Q: What does HSE06 give for a (010)-oriented VAgCs2S4 surface in Fddd (10.5 Å slab)?
A: The theoretical smallest direct gap is 1.813 eV.

Task: estimate the MS1 result for substitutional mercury on the indium site (site 3 of 8) in In8P3As5 in P3m1 (on 1 of 24 sublattice sites) (remark: doubtful: the moment doesn't fit the electron count, so bands are partly filled on this k-mesh).
Answer: net spin moment of the cell 0.524 μB and largest spin moment on one atom 0.036 μB

Task: estimate the r2SCAN result for a neutral tellurium vacancy (site 2 of 2) in Sr4Te3 in R-3m (28-atom supercell, Sr-rich conditions).
Answer: defect formation energy 0.5 eV

Task: estimate the HISS result for the (11-20) surface of CaAg2S2 in P-3m1 (4.1 Å film).
Answer: electron affinity 3.0 eV